First-principles data

Calculations on 1T-silicon ditelluride [P-3m1] (+2.4% isotropic strain within the (0001) plane) with rVV10 yield a volume of 29.0 Å³/atom.

With BEEF-vdW, we obtain for VRuCo2 [P4/mmm] a theoretical band gap of 0.00 eV.

Calculations on B2PSb [R3m] with HSE06 yield a theoretical smallest direct gap of 2.284 eV.

Calculations on SrPb5Te6 [C2/m] with RS-DDH yield a theoretical smallest direct gap of 1.389 eV.

Calculations on Pd2AuZn3 [P4/mmm] (at 5 GPa) with PET-MAD-S 1.6 (machine-learned potential) yield a lowest optical phonon at the zone centre (negative if imaginary) of 66.26 cm⁻¹.

With r²SCAN, we obtain for CuAl4GaO8 [R3m] a formation energy of -2.68 eV/atom.

Calculations on PbGeTe4 [I422] (+1% equibiaxial strain in (001), other strain components zero) with MACE-MPA-0 (machine-learned potential) yield a lowest optical phonon at the zone centre (negative if imaginary) of -102.3 cm⁻¹.

With rev-vdW-DF2, we obtain for aluminium monoselenide [R3m] (remark: without LO-TO splitting) a highest zone-center phonon of 450 cm-1.

With PET-OMat-S (machine-learned potential), we obtain for In4NPAs2 [I-4] a formation energy of -0.10 eV/atom.

With PET-OMAD-S (machine-learned potential), we obtain for TiSi4TaC6 [P3m1] a lowest optical phonon at the zone centre (negative if imaginary) of 55.95 cm⁻¹.

With HSE12, we obtain for Pt2AuZn [Pmm2] a theoretical band gap of 0.00 eV.

With rVV10, we obtain for Hf2TiS6 [R-3] a highest zone-centre vibration of the computed cell of 328.3 cm⁻¹.